DFT results

Compound; Space group; Theory; Result
Ca2Ga3Ir; R-3m, no. 166; r2SCAN; "interband ε2 (0.5 eV) 66; interband ε2 (0.75 eV) 30; interband ε2 (1 eV) 30; interband ε2 (1.25 eV) 28; interband ε2 (1.5 eV) 24; interband ε2 (2 eV) 14"
SrMgGa3; I-4m2; r2SCAN; volume 22.0 Å³ per atom
Ga2NiO6V; C2/c, no. 15; r2SCAN+U; largest spin moment within a sphere 1.69 μB
InMn2Zn; P4/mmm, no. 123; r2SCAN; "shear modulus 45.8 GPa; Young's modulus 115 GPa; Poisson ratio 0.26; density 7.34 g/cm³; hydrostatic bulk modulus 79.4 GPa; universal anisotropy index 1.2"